{"compound": "clean Ge(001)-2×1, strained by −3.0% in its plane", "system": "neutral Te atom on Ge's site, 1.20 nm² cell", "method": "RPBE//r2SCAN+rVV10", "remark": "r2SCAN+rVV10 missed its lab check; its electronic state is in doubt; may include the trapping of the dopant's carrier", "E(layer 3, between dimer rows) − E(layer 9) [eV]": -0.87}
{"compound": "H-covered Si(001)-2×1, strained by −3.0% in its plane", "system": "neutral S atom on Si's site, 2.22 nm² cell", "method": "HSE06-D3(BJ)//r2SCAN+rVV10", "remark": "r2SCAN+rVV10 missed its lab check; a carrier lies partly on the slab's underside; includes a rearrangement of the surface; its electronic state is in doubt; other bonds change too; the dopant has lost some of that site's bonds", "ΔE_seg, 9th-to-3rd-layer inter-row site, negative = favorable [eV]": -0.07}